DFT results

Crystal & Symmetry & Method & Volume [Å³/atom] \\
\hline
Pd4Ag & R-3m & r²SCAN & 15.4 \\